Computed values

We ran hybrid DFT (HSE06) on the (11-20) surface of InAlPAs [R3m] (8.1 Å film) and found that its calculated smallest direct gap is 2.405 eV. Measurements on In0.5Al0.5N (alloy, wurtzite, P63mc) find an optical gap of 2.56 eV (film, sputtered on sapphire, degenerate n-type 10^20-10^21 cm-3, Burstein-Moss shifted). When ordered In0.5Al0.5N(11-20) [P3m1] (8.2 Å thick layer) is calculated with DFT (LDA), the calculated smallest direct gap is 1.046 eV.